Calculated properties

Task: estimate the r2SCAN molecular dynamics result for the recoil ejection of Ga from the surface of adsorbate-free GaN(10-10) (θ = 25° from the outward normal, φ random over open azimuths, Ga with 3 Ga-N surface bonds sitting 0.26 Å beneath the highest atom, ER = 10.73 eV, 0.99 nm² cell, T = 0 K, one trajectory).
Answer: E⊥(Ga) at t = 11.44 fs 7.76 eV, E⊥(Ga) at t = 22.7 fs 6.14 eV, E⊥(Ga) at t = 35.57 fs 4.68 eV, E⊥(Ga) at t = 49.97 fs 3.81 eV, E⊥(Ga) at t = 66.08 fs 2.96 eV and E⊥(Ga) at t = 85.73 fs 2.28 eV